{"compound": "Cr2TaO6", "space_group": "P21", "method": "r²SCAN+U", "calculated minimum vertical gap between the valence and conduction bands [eV]": 0.20}
{"compound": "Mg3AsP", "space_group": "P3m1", "method": "HSE06", "calculated minimum vertical gap between the valence and conduction bands [eV]": 2.17}
{"compound": "K₂GeI₆", "space_group": "P4/mnc, No. 128", "method": "HSE06", "calculated minimum vertical gap between the valence and conduction bands [eV]": 0.93}
{"compound": "Na2BaZnAs2", "space_group": "Pmc21", "method": "HSE06", "calculated minimum vertical gap between the valence and conduction bands [eV]": 0.41}